Simulation summary

With DFT-LDA, we obtain for CsRbMgSe<sub>2</sub> (P-4m2) an E<sub>f</sub> of -0.9 eV atom⁻¹. With SevenNet-0 (machine-learned potential), we obtain for Pt<sub>2</sub>Ni<sub>3</sub>Ge<sub>2</sub>Si<sub>3</sub> (P3m1) an E<sub>f</sub> of -0.2 eV atom⁻¹.